Calculated properties

## dissociation of adsorbed Ru(acac)2(CO)2 into Ru(CH3C(O)CHC(CH2)O)(acac)(CO)2* and H* over Ru(0001) at a precoverage of 3.8 NH per nm², 1.59 nm² cell, acac: acetylacetonate
harmonic transition-state theory on optB88-vdW//rev-vdW-DF2 results
remark: the same calculation in rev-vdW-DF2 missed its lab check on clean surfaces' barriers; any barrier to entering the layer is left out; may be too fast, as any rise to the separated fragments isn't counted
decadic logarithm of the reactive sticking coefficient at 300 °C in the absence of blocking by the layer: 0.0

## Zn on Hf's site near the interface of amorphous HfO2 on amorphous InGaZnO4, 1.3 Å into the amorphous HfO2 from interface 2, at a site bonded to 6 O
TASK results
remark: one site in one model; includes a wider rearrangement of the stack; involves a charge at which the stack's own anions bond to each other; the same calculation in HSE06 missed its lab check
defect level (0/-2) above E_V of a-InGaZnO4: 1.16 eV

## HfO2(-111) (monoclinic, hydroxylated, 2.3 terminal OH nm⁻² + 2.3 bridging OH nm⁻²), C atom (in C6H18HfN3; bonded to 3 H and N; one of 6 alike) of reacted Hf(NMe2)4 (split into C6H18HfN3 (on Hf and O) and C2H7N (with H from the slab, with no bond to the surface)), adsorbed at an areal density of 0.76/nm²
r²SCAN ΔSCF on r²SCAN+rVV10 geometries results
remark: not checked against measurements; other products may be lower
C 1s core-level shift (CLS) vs. C bonded to 3 H and N in gas-phase TDMAH, averaged over 8 such atoms: -0.29 eV
initial-state part of the C 1s shift relative to C bonded to 3 H and N in gaseous Hf(NMe2)4, a mean over 8 such atoms: 0.56 eV
screening contribution to the C 1s CLS relative to gas-phase TDMAHf (C bonded to 3 H and N, averaged over 8 such atoms): -0.85 eV

## bare α-Al2O3(1-102), C atom (bonded to H and 2 C; one of 5 alike) of intact adsorbed aniline, coverage 0.82 per nm²
HSE06 ΔSCF on r²SCAN+rVV10 geometries results
C 1s BE (vs. E_vac of the adsorbate-free surface, one-point calibration to experiment): 290.29 eV